Calculated properties

Q: What does DFT-PBEsol give for Fe3Pt3Pd2Ni4 (#25)?
A: The density of states within about 0.4 eV of the Fermi level is 0.948 states/eV per atom, the spin polarisation near the Fermi level is -51.50 % and the largest spin moment on one atom is 3.189 μB.

Task: estimate the DFT-PBE result for the (001) surface of IrPd2NiGe2 (P-4m2) (12.7 Å film) (remark: doubtful: it includes the strain energy of another functional's geometry).
Answer: surface energy 1.16 J/m²

Q: What does revPBE give for Li4RhH4 (#87)?
A: The calculated band gap is 0.00 eV.

Task: estimate the rSCAN result for a Cd_Ag center in AgCuIn4 (#97) (1 out of 4).
Answer: density of states within about 0.4 eV of the Fermi level 0.343 states/eV per atom

Task: estimate the DFT-PBEsol result for HfZrO4 (C2/m) (remark: doubtful: the cell's symmetry or starting geometry may have kept it from a lower structure).
Answer: calculated smallest direct gap 3.515 eV

Q: What does DFT (r2SCAN) give for a Sb_W center in WMoSe4 (#187) (1 out of 4)?
A: The net spin moment of the cell is 1 μB and the largest spin moment on one atom is 0.274 μB.

Q: What does rev-vdW-DF2 give for a 2D form of VCrO2Cl2 (#25) (3L)?
A: The cleavage energy is 0.22 J/m².

Q: What does DFT-PBE give for a neutral S_Se center in a sheet of GeSSe (simulation box of 36 atoms)?
A: The calculated gap between filled and empty levels is 0.167 eV and the calculated widest gap near the Fermi level is 0.484 eV.

Task: estimate the WC result for a (111)-oriented surface of L12 Fe3Pt (t_film = 4.2 Å) (remark: doubtful: it includes the strain energy of another functional's geometry).
Answer: surface energy 2.53 J/m²

In the lab, Al (fcc, Fm-3m) shows a mean surface energy of 1.1 J/m².
Q: What does DFT-PBEsol give for the (001) surface of Al (Fm-3m) (10.0 Å film) (remark: doubtful: it includes the strain energy of another functional's geometry)?
A: The surface energy is 1.04 J/m².

Task: estimate the PBE+D3(BJ) result for HfZrCl8 (#3).
Answer: mean distance from Zr to its 6 nearest neighbours 2.503 Å

Task: estimate the PBE+D3 result for a neutral V_Si center (site 2 of 2) in GeSi5N8 (#82) (simulation box of 28 atoms).
Answer: calculated widest gap near the Fermi level 2.394 eV and calculated gap between filled and empty levels 0.000 eV